Computed values

BPSG oxide with atomic ratios B/Si = 3/14 and P/Si = 2/14 (simulation cell Si28B6P4O75), reaction B-O + H2O → B-OH + H-O of one molecule with one B-O bond, for cleavage of one typical 1.37 Å bond between the B under attack (bound to 3 O) and the departing O (bound to 1 B and 1 Si, bond angle 138°); rev-vdW-DF2 on r²SCAN+rVV10 geometries (remark: not checked against measurements; the glass is a bond-switching model); relative energy ΔE of the reactant complex (free gas + empty glass = 0) -0.45 eV
P2O5-SiO2 glass with an atomic ratio Si:P of 8:1 (model composition Si32P4O74), reaction Si-O + HCl → Si-Cl + H-O of one molecule with one Si-O bond, scission of a representative 1.63 Å bond, with 4 O around the attacked silicon and 2 Si subtending 156° at the leaving oxygen; r²SCAN+rVV10 (remark: not checked against measurements; the glass is a bond-switching model); relative energy ΔE of the reactant complex (free gas + empty glass = 0) -0.47 eV
organosilica glass (SiCOH) with Si:CH3 = 3:1 (model composition Si30C10O55H30), reaction Si-CH3 + NH3 → Si-NH2 + CH4 of one molecule with one Si-CH3 bond, a single 1.83 Å bond, picked for its low product energy, between the attacked Si (bound to 3 O, 1 C) and the leaving C (bound to 3 H, 1 Si, angles to the bond 109°, 112°, 113°); PBE0-D3(BJ) on r²SCAN+rVV10 geometries (remark: not checked against measurements; the glass is a bond-switching model); relative energy ΔE of the reactant complex (free gas + empty glass = 0) 0.02 eV
hydrogenated amorphous SiCN with 39 atomic percent hydrogen (simulated as Si36N22C28H54), reaction Si-C + NH3 → Si-NH2 + H-C of one molecule with one Si-C bond, attack at the Si of one SiN2C2 unit, 1.92 Å bond picked for low saddle-point energy, leaving C attached to 1 H and 3 Si at 93°, 102° and 146° to this bond; r²SCAN on r²SCAN+rVV10 geometries (remark: not checked against measurements; the glass is a bond-switching model); relative energy ΔE of the reactant complex (free gas + empty glass = 0) -0.26 eV
vitreous Si2N2O, reaction Si-O + HBr → Si-Br + H-O of one molecule with one Si-O bond, a single typical 1.6 Å bond between the attacked Si (bound to 3 O, 1 N) and the leaving O (bound to 2 Si, bond angle 145°); r²SCAN on r²SCAN+rVV10 geometries (remark: not checked against measurements; a learned potential made the glass; other bonds change too); relative energy ΔE of the reactant complex (free gas + empty glass = 0) 3.30 eV
low-k organosilicate glass (SiCOH) with a 2:3 CH3:Si ratio (Si27C18O45H54 supercell), reaction Si-O + NH3 → Si-NH2 + H-O of one molecule with one Si-O bond, attack on Si bonded to 3 O and 1 C, cleaving one 1.64 Å bond to O that bridges 2 Si at 130°, site chosen for low TS energy; PBE0-D3(BJ) on r²SCAN+rVV10 geometries (remark: not checked against measurements; the glass is a bond-switching model); relative energy ΔE of the reactant complex (free gas + empty glass = 0) -0.20 eV
hydrogenated amorphous silicon carbide (a-SiC:H, 42 at.% H, Si40C44H60 cell), reaction Si-C + HF → Si-F + H-C of one molecule with one Si-C bond, for one 1.9 Å bond chosen for a low-energy transition state, attacked Si bonded to 4 C, leaving C bonded to 4 Si at 86°, 121° and 122° to that bond; r²SCAN on r²SCAN+rVV10 geometries (remark: not checked against measurements; the glass is a bond-switching model); relative energy ΔE of the reactant complex (free gas + empty glass = 0) -0.27 eV
amorphous Si40O40N18C10H14 cell representing SiOCN with 11 at.% H, reaction Si-N + HCl → Si-Cl + H-N of one molecule with one Si-N bond, for one typical Si–N bond of length 1.72 Å, Si bound to 2 O and 2 N, departing N bound to 3 Si, Si–N–Si angles of 122° and 127° to this bond; r²SCAN+rVV10 (remark: not checked against measurements; the glass is a bond-switching model); relative energy ΔE of the reactant complex (free gas + empty glass = 0) 0.50 eV
CH2-bridged OSG (SiCOH) with CH2 at 25% of the bridging sites (modeled as Si32C16O48H32), reaction Si-O + H2O → Si-OH + H-O of one molecule with one Si-O bond, attack on Si bonded to 3 O and 1 C, cleaving one 1.63 Å bond to O that bridges 2 Si at 138°, site chosen for low TS energy; r²SCAN on r²SCAN+rVV10 geometries (remark: not checked against measurements; the glass is a bond-switching model); relative energy ΔE of the reactant complex (free gas + empty glass = 0) -0.36 eV
hydrogenated amorphous silicon nitride (SiN:H) with 20% H (modelled as Si44N62H26), reaction Si-H + H2 → Si-H + H2 of one molecule with one Si-H bond, at one 1.48 Å bond picked as typical, with the attacked Si bonded to 1 H and 3 N, and the leaving H to 1 Si; PBE0-D3(BJ) on r²SCAN+rVV10 geometries (remark: not checked against measurements; the glass is a bond-switching model); relative energy ΔE of the reactant complex (free gas + empty glass = 0) -0.10 eV
H-free amorphous silicon oxycarbide with 9 at.% C (Si42C10O64 model), reaction Si-C + NH3 → Si-NH2 + H-C of one molecule with one Si-C bond, one typical bond, r(Si–C) = 1.97 Å, CN(attacked Si) = 3 O + 1 C, CN(leaving C) = 4 Si, θ at C = 100°, 110°, 111° relative to the bond; rev-vdW-DF2 on r²SCAN+rVV10 geometries (remark: not checked against measurements; the glass is a bond-switching model; other bonds change too); relative energy ΔE of the reactant complex (free gas + empty glass = 0) 1.39 eV
amorphous SiO2 of ordinary density, built by bond switching, reaction Si-O + H2O → Si-OH + H-O of one molecule with one Si-O bond, at one 1.6 Å bond picked as typical, with the attacked Si bonded to 4 O, and the leaving O to 2 Si at an angle of 156° to the bond; rev-vdW-DF2 on r²SCAN+rVV10 geometries (remark: not checked against measurements; the glass is a bond-switching model); relative energy ΔE of the reactant complex (free gas + empty glass = 0) -0.42 eV
vitreous ZrO2, reaction Zr-O + H2O → Zr-OH + H-O of one molecule with one Zr-O bond, local geometry of one site selected for a low transition state: Zr–O 1.99 Å, Zr–O–Zr 119°, 6 O nearest neighbours at the attacked Zr, 2 Zr at the leaving O; r²SCAN+rVV10 (remark: not checked against measurements; a learned potential made the glass; other bonds change too; the search is unsure in glasses with a metal); relative energy ΔE of the reactant complex (free gas + empty glass = 0) -0.53 eV
amorphous HfSiO4, reaction Hf-O + H2 → Hf-H + H-O of one molecule with one Hf-O bond, at one 2.07 Å bond picked as typical, with the attacked Hf bonded to 6 O, and the leaving O to 1 Si and 2 Hf at angles of 100° and 141° to the bond; rev-vdW-DF2 on r²SCAN+rVV10 geometries (remark: not checked against measurements; a learned potential made the glass; the search is unsure in glasses with a metal); relative energy ΔE of the reactant complex (free gas + empty glass = 0) 0.24 eV
organosilicate glass (SiCOH) with one methyl group to each Si (modelled as Si22C22O33H66), reaction Si-O + HBr → Si-Br + H-O of one molecule with one Si-O bond, at one 1.64 Å bond picked for a low transition state, with the attacked Si bonded to O at 1.62, O at 1.64, O at 1.65 and C at 1.84 Å, and the leaving O to 2 Si at an angle of 127° to the bond; r²SCAN+rVV10 (remark: not checked against measurements; the glass is a bond-switching model); relative energy ΔE of the reactant complex (free gas + empty glass = 0) -0.49 eV
amorphous Ta3N5, reaction Ta-N + H2O → Ta-OH + H-N of one molecule with one Ta-N bond, at one 2.06 Å bond picked for a low transition state, with the attacked Ta bonded to 6 N, and the leaving N to 3 Ta at angles of 103° and 119° to the bond; r²SCAN+rVV10 (remark: not checked against measurements; a learned potential made the glass; other bonds change too; the search is unsure in glasses with a metal); relative energy ΔE of the reactant complex (free gas + empty glass = 0) -0.65 eV
a-C:H network whose H atomic fraction is 36% (represented by C96H54), reaction C=C + HF → C(F)-CH of one molecule with one C=C bond, at one 1.34 Å bond picked for a low transition state, with the attacked C bonded to 3 C, and the double bond's other C to 1 H and 2 C at angles of 116° and 128° to the bond; r²SCAN+rVV10 (remark: not checked against measurements; the glass is a bond-switching model); relative energy ΔE of the reactant complex (free gas + empty glass = 0) -0.43 eV
amorphous SiO2 with one OH group to six Si (modelled as Si36O75H6), reaction Si-OH + NH3 → Si-NH2 + H2O of one molecule with one Si-OH bond, at one 1.61 Å bond picked as typical, with the attacked Si bonded to 4 O, and the leaving O to 1 H and 1 Si at an angle of 123° to the bond; r²SCAN on r²SCAN+rVV10 geometries (remark: not checked against measurements; the glass is a bond-switching model); relative energy ΔE of the reactant complex (free gas + empty glass = 0) -0.35 eV
vitreous Al2SiO5, reaction Al-O + H2O → Al-OH + H-O of one molecule with one Al-O bond, for one representative 1.8 Å Al–O bond, attacked Al coordinated by 4 O, leaving O by 3 Al, at 123° and 127° to the breaking bond; rev-vdW-DF2 on r²SCAN+rVV10 geometries (remark: not checked against measurements; a learned potential made the glass; other bonds change too; the search is unsure in glasses with a metal); relative energy ΔE of the reactant complex (free gas + empty glass = 0) 0.87 eV
hydrogenated amorphous silicon carbonitride (SiCN:H) with 21% H (modelled as Si46N32C26H28), reaction Si-N + NH3 → Si-NH2 + H-N of one molecule with one Si-N bond, at one 1.79 Å bond picked for a low transition state and for a low product, with the attacked Si bonded to 1 H and 3 N, and the leaving N to 3 Si at angles of 89° and 120° to the bond; r²SCAN+rVV10 (remark: not checked against measurements; the glass is a bond-switching model; this glass's gap and easiest reactions may be those of defects); relative energy ΔE of the reactant complex (free gas + empty glass = 0) 0.18 eV